1. CH<sub>3</sub>CH<sub>2</sub>CH<sub>3</sub>* dissociation to CH<sub>3</sub>CH<sub>2</sub>CH<sub>2</sub>* + H* at the (100) surface of rhodium: RPBE//rev-vdW-DF2 energy of the transition state relative to the gas-phase reactant 0.99 eV
2. 2H-aluminum nitride, Mn substitutional on Al, charge +2, spin 1, about C3v symmetry, nucleus: N with 4 Al at 1.87 to 1.90 Å, 3.66 Å from the atom with the most spin, mean of 6 alike: hybrid DFT (HSE06) isotropic ¹⁴N hyperfine coupling a 0.40 MHz, axial ¹⁴N hyperfine coupling b (A∥ = a + 2b) 0.14 MHz, quadrupole coupling eQVzz/h of ¹⁴N 0.08 MHz, net spin on the atom (in its Voronoi cell) 0.003 electrons, net p spin on the atom (in its PAW sphere) 0.002 electrons